Simulation summary

| compound | space group | case | experiment | functional | result |
|---|---|---|---|---|---|
| ordered Hg₀.₅Zn₀.₅Te | P3m1 | Ga_Zn, 25% Ga doping | - | DFT-PBE | a 4.580 Å; lattice constant c 7.477 Å; ⟨d⟩ from the doped site to its 4 NNs 2.833 Å; relative change in volume per atom 2.441 % |
| FePtNi | P3m1 | - | - | DFT-PBEsol | a 2.642 Å; lattice constant c 6.250 Å |
| beta-silver iodide | - | - | a = 4.58, c = 7.49 Å (wurtzite, 93 K) | DFT-PBEsol | a 4.558 Å; lattice constant c 7.451 Å |
| AgHf₂Sb₃ | P4̄m2 | - | - | DFT-PBEsol | a 3.953 Å; lattice constant c 8.475 Å |